[r2SCAN] Be1 O4 Zn3 (I-42m): mean electron effective mass = 0.29 m_e